compound; space group; system; theory; result
Ni4Pd5Cu; P4/mmm; -; r2SCAN; total magnetic moment per atom 0.5 Bohr magnetons per atom
Ta2NiSe6; C2/m, No. 12; -; r2SCAN+rVV10; DOS at the Fermi level (SOC included) 0.18 per eV per atom
Sc6AlP2Se3; C2/m; -; r2SCAN; "3d-projected local density of states at the Fermi level per eV per scandium atom 0.48; 3p-projected local density of states at the Fermi level per eV per aluminum atom 0.37; 3p-projected local density of states at the Fermi level per eV per phosphorus atom 0.049; 4p-projected local density of states at the Fermi level per eV per selenium atom 0.066"
Hf2ZrIr3; Cmmm, No. 65; 193Ir Mössbauer spectrum; r2SCAN; average Mössbauer isomer shift (IS) referenced to iridium metal 1.35 mm/s
Ba2ZnSn; Fm-3m, No. 225; -; r2SCAN; "number of 5p electrons per barium atom in filled states 6.0; occupied Ba 5p band center relative to the Fermi level -14.20 eV; number of 3d electrons per zinc atom in filled states 10; occupied Zn 3d band center relative to the Fermi level -7.60 eV; number of 5s electrons per tin atom in filled states 1.7; occupied Sn 5s band center relative to the Fermi level -6.62 eV"
HfTaMn; Imma, No. 74; -; r2SCAN; density of states at the Fermi level 0.78 per eV per atom
Tl3MgPu2S6; C2/m; -; r2SCAN+rVV10; atomic volume 25 Å³/atom
Ag2AlGeSe4; I-4, No. 82; -; r2SCAN+rVV10; "site-projected magnetic moment of Ge 0.11 μ_B; site-projected magnetic moment of Se 0.08 μ_B"
Rb3Bi3US8; R-3m, No. 166; -; r2SCAN+rVV10; "average Rb Bader charge 0.81 e; average Bi Bader charge 1.39 e; average U Bader charge 2.11 e; average S Bader charge -1.09 e"
LuNb3(PO4)6; R3, No. 146; -; HSE06; calculated energy band gap 4.6 eV
Ni6Zn2Ge; P-62m; -; r2SCAN; "electric field gradient (EFG) Vzz at zinc nuclei 4.95 ×10²¹ V/m²; EFG asymmetry (Zn) 0.00; Zn quadrupolar coupling constant CQ (absolute value) 14.6 MHz; highest-frequency Zn NQR line 4.38 MHz; electric field gradient (EFG) Vzz at germanium nuclei 8.62 ×10²¹ V/m²; EFG asymmetry (Ge) 0.00"
Hf2TiFe2Pd2As4; Pm, No. 6; -; HSE06; calculated energy band gap 0.0 eV
TiSnSe2; P6_3/mmc, No. 194; -; r2SCAN; "shortest Ti–Se bond length 2.57 Å; shortest Sn–Se bond length 2.93 Å"
CsPb2BiBr8; P2/m, No. 10; -; r2SCAN+rVV10; effective mass of electrons 0.53 m_e
K2MgPuO6; Fm-3m, No. 225; -; r2SCAN; highest-frequency O NQR line 1.03 MHz
SrMgGaSn2; I-4m2, No. 119; -; r2SCAN; "interband contribution to ε2 at 0.5 eV 19; interband contribution to ε2 at 0.75 eV 16; interband contribution to ε2 at 1 eV 21; interband contribution to ε2 at 1.25 eV 22; interband contribution to ε2 at 1.5 eV 22; interband contribution to ε2 at 2 eV 23"